Simulation summary

La-doped orthorhombic Pbcn HfO₂ with 12.5% of cation sites doped and charge-compensating O vacancies on 3.12% of O sites, εxx = εyy = -2% referred to the polar phase's (001) plane, this phase's own lowest-energy orientation, one SQS realization, Hf₂₈La₄O₆₂ | HSE06 on r2SCAN+rVV10 geometries (remark: not checked against measurements; the polar phase is strongly distorted) | HOMO energy relative to the polar Pca2_1 film, anion-aligned -0.35 eV | CBM relative to the polar Pca21 film's CBM, anion-aligned -0.81 eV
polar orthorhombic (Pca21) ZrO2, clamped to the polar phase's (011) plane at +2% biaxial strain, in its own lowest orientation | HSE06 on r2SCAN+rVV10 geometries (remark: not checked against measurements) | HOMO energy relative to the polar Pca2_1 film, anion-aligned 0.00 eV | CBM relative to the polar Pca21 film's CBM, anion-aligned 0.00 eV
polar o-ZrO₂ with 6.25% of the cations replaced by Sn, εxx = εyy = -2% referred to the polar phase's (001) plane, this phase's own lowest-energy orientation, one SQS realization, Zr₃₀Sn₂O₆₄ | HSE06 on r2SCAN+rVV10 geometries (remark: not checked against measurements) | HOMO energy relative to the polar Pca2_1 film, anion-aligned -0.03 eV | CBM relative to the polar Pca21 film's CBM, anion-aligned -0.12 eV
vacancy-compensated Gd-doped HfO₂ in the antipolar Pbca structure, 6.25% Gd on cation sites, 1.56% V_O on O sites, εxx = εyy = +2% referred to the polar phase's (111) plane, this phase's own lowest-energy orientation, one SQS realization, Hf₃₀Gd₂O₆₃ | HSE06 on r2SCAN+rVV10 geometries (remark: not checked against measurements; 4f levels left out) | HOMO energy relative to the polar Pca2_1 film, anion-aligned -0.09 eV | CBM relative to the polar Pca21 film's CBM, anion-aligned 0.56 eV
Zn-substituted polar orthorhombic Hf₀.₅Zr₀.₅O₂ with Zn on 3.12% of cation sites and 1.56% of the O sites vacant to compensate it, εxx = εyy = -2% referred to the polar phase's (001) plane, this phase's own lowest-energy orientation, one SQS realization, Zr₁₆Hf₁₅ZnO₆₃ | HSE06 on r2SCAN+rVV10 geometries (remark: not checked against measurements) | HOMO energy relative to the polar Pca2_1 film, anion-aligned -0.03 eV | CBM relative to the polar Pca21 film's CBM, anion-aligned -0.06 eV